{"formula": "CdHgTe2", "sg": "P3m1, #156", "case": "Mg at the Hg position, 1 in 9", "xc": "HSE12s", "calculated width of the largest electronic gap close to EF [eV]": 0.867, "calculated electronic gap between occupied and empty levels [eV]": 0.867}
{"formula": "Ga6AlAs5Sb2", "sg": "I-4m2, #119", "case": "neutral As antisite on the Sb site, 28-atom cell, from the pure elements", "xc": "BEEF-vdW", "remark": "doubtful: it includes the strain energy of another functional's geometry", "defect formation enthalpy ΔHf [eV]": -0.84}
{"formula": "rhombohedral BiFeO3", "case": "Ag at the Bi position, 1 in 6", "xc": "PBEsol", "substitution energy E_sub [eV]": 2.85}
{"formula": "Pt2Pd6AsP", "sg": "Cm, #8", "xc": "PBEsol", "atomic volume [Å3/atom]": 15.2}
{"formula": "Hf3Ti5Si8", "sg": "Pm, #6", "case": "neutral Ti antisite on the Hf site (site 1 of 3), 32-atom cell", "xc": "r2SCAN", "D(E) averaged from about 0.4 eV below to about 0.4 eV above EF [states/eV per atom]": 0.352}
{"formula": "W2Mo", "sg": "Cmmm, #65", "case": "neutral Mo vacancy, 24-atom cell, W-rich", "xc": "HSE06", "remark": "doubtful: it includes the strain energy of another functional's geometry", "defect formation enthalpy ΔHf [eV]": 4.22}
{"formula": "BaMg2As2O8", "sg": "R-3", "case": "neutral Xe interstitial, 52-atom cell, from the pure elements", "xc": "r²SCAN+D3(BJ)-ATM", "defect formation enthalpy ΔHf [eV]": 6.33}
{"formula": "TaNb3Al12", "sg": "P2/m, #10", "case": "neutral Nb antisite on the Al site (site 6 of 6), 32-atom cell", "xc": "r2SCAN", "D(E) averaged from about 0.4 eV below to about 0.4 eV above EF [states/eV per atom]": 0.224}
{"formula": "B5N4P", "sg": "I-4", "case": "C substituting for N, 1 in 16", "xc": "r2SCAN", "substitution energy E_sub [eV]": 3.15}
{"formula": "Bi2Sb4Te9", "sg": "P3m1, #156", "case": "Sn at the Sb position (site 2 of 4), 1 in 12", "xc": "vdW-DF-C09", "substitution energy E_sub [eV]": -0.20}
{"formula": "SrTaF7 (010)", "sg": "P2_1/m, #11", "case": "7.2 Å film", "xc": "HSE12s", "ionization potential (IP) [eV]": 11.60}
{"formula": "SrW2O6", "sg": "C2/m", "case": "(010) surface, 13.2 Å film", "xc": "r²SCAN+rVV10", "ionization potential (IP) [eV]": 6.25}
{"formula": "SrMgPd2Ga", "sg": "I-4m2, #119", "case": "neutral Pd vacancy, 25-atom cell, from the pure elements", "xc": "LDA", "remark": "doubtful: it includes the strain energy of another functional's geometry", "defect formation enthalpy ΔHf [eV]": 1.58}
{"formula": "Fr2PdBr6", "sg": "Fm-3m, #225", "xc": "PBEsol", "CBM effective mass [m₀]": 0.59}
{"formula": "La3Pt4Ge4", "sg": "Immm, #71", "case": "neutral Ge vacancy (3-fold site), 33-atom cell, from the pure elements", "xc": "PBEsol", "defect formation enthalpy ΔHf [eV]": 2.33}
{"formula": "Sn3Ge5", "sg": "Pmm2, #25", "case": "Bi at the Sn position (site 1 of 3), 1 in 12", "xc": "optB86b-vdW", "D(E) averaged from about 0.4 eV below to about 0.4 eV above EF [states/eV per atom]": 0.183}
{"formula": "CoAg2Cu", "sg": "Pmm2, #25", "xc": "optB88-vdW", "D(E) averaged from about 0.4 eV below to about 0.4 eV above EF [states/eV per atom]": 0.906, "spin polarisation near the Fermi level [%]": -65.68, "maximum atom-resolved spin moment [μ_B]": 1.611}
{"formula": "Ge6S3Se2Te", "sg": "Cm, #8", "case": "P at the Se position (site 2 of 2), 1 in 6", "xc": "PBEsol", "a-axis lattice constant [Å]": 12.78, "b lattice parameter [Å]": 3.877, "c lattice constant [Å]": 11.12, "mean distance between the dopant and its 6 nearest neighbours [Å]": 2.637, "volumetric strain based on volume per atom [%]": -1.815}
{"formula": "SrTe (10-10)", "sg": "P6_3/mmc, #194", "case": "15.9 Å film", "xc": "PBEsol+D3(BJ)", "ionization potential (IP) [eV]": 5.00}
{"formula": "β-Ti3Au", "sg": "Pm-3n", "case": "Fe substituting for Ti, 1 in 24", "xc": "MACE-MPA-0 (machine-learned potential)", "substitution energy E_sub [eV]": 0.50}
{"formula": "Cd2STe", "sg": "Cm", "xc": "MACE-MPA-0 (machine-learned potential)", "atomic volume [Å3/atom]": 31.4}
{"formula": "Sn4GeSi3", "sg": "Amm2", "xc": "PBEsol", "calculated electronic gap between occupied and empty levels [eV]": 0.000}
{"formula": "HfTa2MoC3", "sg": "R3m, #160", "xc": "PBEsol", "bulk elastic modulus [GPa]": 286}
{"formula": "Ca5MgZn2", "sg": "Fmmm, #69", "case": "neutral Zn self-interstitial, 32-atom cell", "xc": "LDA", "D(E) averaged from about 0.4 eV below to about 0.4 eV above EF [states/eV per atom]": 0.968}
{"formula": "1T-VSe2", "case": "Sb at the vanadium position, 1 in 9", "xc": "PBEsol+DMFT", "largest lasting magnetic moment of any d shell in the paramagnetic regime [μ_B]": 0.713, "largest instantaneous d-electron local moment [μ_B]": 2.029}
{"formula": "SrCa5Se6 (010)", "sg": "C2/m, #12", "case": "12.6 Å film", "xc": "HSE06", "calculated minimum vertical band gap [eV]": 2.798}
{"formula": "MgIn9Ga2", "sg": "P4/mmm, #123", "case": "Tl at the Ga position, 1 in 4", "xc": "LDA", "D(E) averaged from about 0.4 eV below to about 0.4 eV above EF [states/eV per atom]": 0.429}
{"formula": "PtCuAl4 (100)", "sg": "C2/m, #12", "case": "20.2 Å film", "xc": "TM", "work function Φ [eV]": 4.22}
{"formula": "Sc2RuNi", "sg": "Fm-3m", "case": "(110) surface, 6.7 Å film", "xc": "r²SCAN+rVV10", "work function Φ [eV]": 4.15}
{"formula": "In12GaSn3", "sg": "P4/mmm", "xc": "r²SCAN+SOC", "remark": "doubtful", "D(E) averaged from about 0.4 eV below to about 0.4 eV above EF [states/eV per atom]": 0.484}
{"formula": "Fe3PtNi4", "sg": "I4/mmm, #139", "case": "Ga at the Pt position, 1 in 4", "xc": "LDA", "D(E) averaged from about 0.4 eV below to about 0.4 eV above EF [states/eV per atom]": 0.988, "spin polarisation near the Fermi level [%]": -46.44, "M_tot per cell [μ_B]": 42.19, "maximum atom-resolved spin moment [μ_B]": 2.645}
{"formula": "orthorhombic perovskite LaInO3", "xc": "HSE06", "calculated width of the largest electronic gap close to EF [eV]": 4.308, "calculated electronic gap between occupied and empty levels [eV]": 4.308}